Computed values

Compound & Space group & System & Functional & Surface energy [J/m²] \\
\hline
BeAg2SnSe4 & I-4 & (100) surface, 8.8 Å film & DFT (PBEsol) & 0.61 \\